DFT results

compound	symmetry	system	functional	surface energy σ [J m⁻²]
SmNi2Ge2	I4/mmm	(100) surface, 4.1 Å film	PBEsol	1.4